According to WC, tetragonal Co$_{2}$IrZn (P4/mmm, No. 123) has a magnetic moment of 0.97 μ_B/atom.
According to rVV10+SOC, trigonal VPtS$_{3}$Se (P3m1, No. 156) has a magnetic moment of 0.17 μ_B/atom.
At the PBEsol+SOC level, monoclinic Fe$_{4}$Pt$_{4}$AlGa (P2/m, No. 10) shows a magnetic moment of 1.10 μ_B/atom.
At the WC level, tetragonal AgNi$_{2}$Ga (P4/mmm, No. 123) (at the lattice parameters of PdNi$_{2}$Ga) shows a magnetic moment of 0.00 μ_B/atom.